DFT results

ZrSi₃C₄ (#38) by sX-LDA → average electron effective mass 0.43 m₀
CoNi2Ga (P4/mmm), -3% biaxial strain in the (001) plane, other dimensions held by HSE06 → average DOS within approximately ±0.2 eV of the Fermi level 0.333 states/eV per atom, spin polarization near the Fermi level -20.04 %, largest atomic spin magnetic moment 2.013 μB, E_strain 23.92 meV/atom, mean biaxial stress (tension positive) -11.71 GPa
layered perovskite Sr₂TiO₄, +1.5% equibiaxial strain in (001), other strain components zero by PBEsol (remark: doubtful) → average electron effective mass 0.61 m₀
ordered HgS₀.₆Se₀.₂Te₀.₂ (#160) by SevenNet-l3i5 (machine-learned potential) (remark: without LO-TO splitting) → highest optical phonon frequency at Γ 200 cm^-1
Si₃NbHf₂N₆ (#156) by PBEsol → computed band gap 0.0 eV
CaFeOTe (#11), biaxially strained by -1% in the (001) plane by r2SCAN → largest atomic spin magnetic moment 3.407 μB, E_strain 1.903 meV/atom, mean biaxial stress (tension positive) -1.395 GPa
KAuS₂ (#63) by rSCAN (remark: doubtful: it includes the strain energy of another functional's geometry) → E_form -0.7 eV per atom
MnAu₂Ga (#225) by HSE06 → average DOS within approximately ±0.2 eV of the Fermi level 0.268 states/eV per atom, spin polarization near the Fermi level -18.58 %, largest atomic spin magnetic moment 4.327 μB
PbCuPt₂O₆ (#65), at the lattice parameters of PbPdPt₂O₆ by LDA → largest atomic spin magnetic moment 0.000 μB
Ge2SnSSe2 (C2), C2 order with 50% unlike pairs by PBEsol (remark: doubtful: it relaxed to a cell whose proportions differ from the given one's by over 8%) → total energy with respect to the Imm2-ordered phase -2.249 meV/atom
AlMn (#123) by MS2 (remark: not the ground state) → average DOS within approximately ±0.4 eV of the Fermi level 1.219 states/eV per atom, largest atomic spin magnetic moment 1.879 μB [experiment: AlMn (τ, P4/mmm): ordered moment 1.94 μB (for Mn)]
La2PdSb2 (P63/mmc), at 1.5 GPa by r2SCAN+rVV10 → average DOS within approximately ±0.2 eV of the Fermi level 0.181 states/eV per atom
ordered Mg₀.₂₅Cd₀.₅Zn₀.₂₅Te (#160), R3m chemical order, 30% hetero-pairs by PBEsol → volume per atom 32 Å³/atom
MgLaNO (#29) by OFR2 → E_form -2.1 eV per atom
Bi₂Si₃O₉ (#176), [11̄00] axis strained uniaxially by +1.2% by r2SCAN → average Poisson strain -0.252 %
Na3Cu3Sb2Se2S6 (P1) by PBEsol → volume per atom 24 Å³/atom
Cs3RhF6 (Fm-3m) by PBEsol+DMFT → max. long-lived d moment (PM state) 0.000 μB, instantaneous d-shell moment (maximum over sites) 0.796 μB
MgCdHfO₄ (#74) by evGW@r2SCAN → computed direct band gap 4.954 eV
Cs₂YBiS₄ (#10) by r2SCAN → E_form -1.5 eV per atom
Ag₂NiAl₃ (#156) by EAM (force field) (remark: doubtful: it relaxed to a cell whose proportions differ from the given one's by over 8%) → elastic stiffness c44 22.64 GPa, isotropic Poisson ratio (VRH) 0.363, longitudinal wave speed c_L in a polycrystal 4.852 km/s, transverse acoustic velocity v_T in polycrystalline form 2.247 km/s, θ_D from elastic constants 299.1 K
AuInS₂ (#84) by HSE06 → mass density 4.595 g/cm³, nearest-neighbor distance averaged over all atoms 2.351 Å, lattice constant c 6.781 Å, mean distance d_avg of the 4 nearest atoms from the In site 2.506 Å
3R-CuInO₂, [11̄00] axis strained uniaxially by -1.5% by PBEsol (remark: doubtful) → ε(0) 9
W₂ReTe₄Se₂ (#156) by rVV10 (remark: doubtful) → magnetization M 0.0 μB/atom
Lu5Ru4In (P4/mmm), on the lattice of Sc5Ru4In by PBEsol → computed band gap 0.0 eV